Simulation summary

Within rev-vdW-DF2, CCNH adsorbed on Pt(111) is found to have a closest C(ads)–Pt(surf) contact of 1.98 angstrom, a r(C–C) within the adsorbate of 1.40 angstrom, a length of the C–N bond in the adsorbed state of 1.24 angstrom and a length of the N–H bond in the adsorbed state of 1.02 angstrom.